Simulation summary

At the HSE06 level, ZnGaAlAs2S (space group Pmn21, orthorhombic) shows a V/N of 21.9 Å3/atom. At the r2SCAN+rVV10 level, PbTaS2 (space group P63/mmc, hexagonal) shows a V/N of 21.6 Å3/atom. At the BEEF-vdW level, ScCr3As3 (space group R3m, rhombohedral) (compare: mixture) shows an E_f (BEEF-vdW) of -0.323 eV atom⁻¹, a standard deviation σ_BEEF of the formation energy E_f of 0.208 eV atom⁻¹, a spread in the energy relative to the mixture of competing phases of 68 meV atom⁻¹ and a share of ensemble functionals that energetically favor it over the mixture of competing phases of 0.00 %. According to r2SCAN+rVV10, RhMo2Te4 (space group P1, triclinic) has a V/N of 25.3 Å3/atom. At the r2SCAN level, Cu2RhO2F (space group P-1, triclinic) shows a V/N of 11.9 Å3/atom. According to PBEsol+DMFT at 600 K with a fixed double counting, paramagnetic, Mn2NbSi (space group Fm-3m) (double counting: fixed, bands: pbesol, kelvin: 600) has a DMFT spectral gap in the paramagnetic state of 0.0 eV, a DMFT mass renormalization of 1.52, a linear specific-heat coefficient γ (DMFT, per f.u.) of 17.6 mJ/(mol K²), a largest long-time local moment (z component, paramagnetic DMFT) of 0.48 μ_B and a largest DMFT instantaneous on-site magnetic moment (z component) of 1.91 μ_B. According to r2SCAN+rVV10, β-CuI (space group P-3m1, trigonal) has a net magnetic moment μ of 0.00 μB per atom. At the r2SCAN level, Sc3Ti5N8 (space group R-3m, rhombohedral) shows an elastic shear modulus of 195 GPa and a Young's modulus of elasticity of 469 GPa. According to r2SCAN, KPb4B3N6 (space group Im-3m, cubic) has a crystallographic density Dx of 7.02 g/cc, an energy above the convex hull of competing phases of 576 meV atom⁻¹, a cohesive energy (E_coh) of 4.33 eV atom⁻¹ and a total density of states (TDOS) at EF of 0.04 per eV per atom. According to r2SCAN, Au2Ga2SiO4 (space group P3, trigonal) has a crystallographic density Dx of 8.09 g/cc, an energy above the convex hull of competing phases of 97 meV atom⁻¹, a cohesive energy (E_coh) of 4.89 eV atom⁻¹ and a total density of states (TDOS) at EF of 0.09 per eV per atom. According to r2SCAN, Cr5HfNb6Se18 (space group P-31m, trigonal) has a net magnetic moment μ of 0.54 μB per atom. According to r2SCAN, a (121) slab of Mn4Ni (space group I4/m, tetragonal) has a work function φ of 4.40 eV. According to PBEsol+DMFT at 600 K with a fixed double counting, paramagnetic, Ta3Mn3C (space group I41md, tetragonal) (double counting: fixed, bands: pbesol, kelvin: 600) has a DMFT spectral gap in the paramagnetic state of 0.0 eV, a DMFT mass renormalization of 2.42, a linear specific-heat coefficient γ (DMFT, per f.u.) of 68.0 mJ/(mol K²), a long-time local moment from DMFT of 1.64 μ_B and an instantaneous local moment (DFT+DMFT) of 2.59 μ_B. At the r2SCAN level, a (102) slab of CoMnN2 (space group I-42d, tetragonal) shows a surface energy γ of 1.57 J/m^2. According to r2SCAN+U, MnF4 (space group I41md) has a net magnetic moment μ of 0.60 μB per atom. At the r2SCAN+rVV10 level, Cs3RbPb2Sn2 (space group C2) shows a net magnetic moment μ of 0.00 μB per atom.